Computed values

At the PBE0-D3(BJ)//ωB97X-D3(BJ) level, the gas-phase dissociation Sn(tBu)(NMe2)3 → Sn(tBu)(NMe2)2 + NMe2 (remark: not checked against measurements) shows a bond dissociation energy (BDE) at 0 K of 2.28 eV.
According to r2SCAN-D4//ωB97X-D3(BJ), the splitting of a free MoF₅Cl molecule into neutral MoF₅ and Cl fragments (remark: not checked against measurements) has a bond dissociation energy (BDE) at 0 K of 2.53 eV.
According to r2SCAN-D4//ωB97X-D3(BJ), the splitting of a free Ir(O)H molecule into neutral IrH and O fragments (remark: not checked against measurements) has a bond dissociation energy (BDE) at 0 K of 5.14 eV.
At the PBE0-D3(BJ)//ωB97X-D3(BJ) level, the gas-phase dissociation MoPhF5 → MoPhF4 + F (remark: not checked against measurements) shows a bond dissociation energy (BDE) at 0 K of 2.92 eV.
According to B2GP-PLYP-D3(BJ)//ωB97X-D3(BJ), the splitting of a free IrF₃(NH₂) molecule into neutral IrF₂(NH₂) and F fragments (remark: not checked against measurements) has a bond dissociation energy (BDE) at 0 K of 3.43 eV.
At the B2GP-PLYP-D3(BJ)//ωB97X-D3(BJ) level, the gas-phase dissociation Ge(OH)(acac) → Ge(OH) + acac (acac: acetylacetonato) (remark: not checked against measurements) shows a bond dissociation energy (BDE) at 0 K of 4.21 eV.
According to PBE0-D3(BJ)//ωB97X-D3(BJ), the reaction As(OH)(g) → As(g) + OH(g) (remark: not checked against measurements) has a bond dissociation energy (BDE) at 0 K of 3.20 eV.
At the ωB97M-V//ωB97X-D3(BJ) level, the gas-phase dissociation GeMe3(NEt2) → GeMe2(NEt2) + CH3 (remark: not checked against measurements) shows a bond dissociation energy (BDE) at 0 K of 3.29 eV.